Simulation summary

rutile tin dioxide [P4₂/mnm], Rh on the Sn site (RhSn), charge +1, spin 1, about D2h symmetry, nucleus: Sn with 6 O at 2.05 to 2.10 Å, 3.2 Å from the atom with the most spin, mean of 2 alike | PBEsol on HSE06 geometries (remark: the isotropic part lacks core polarization) | a_iso(¹¹⁹Sn): 73.0 MHz | anisotropic ¹¹⁹Sn hyperfine coupling constant b (A∥ = a + 2b): 0.78 MHz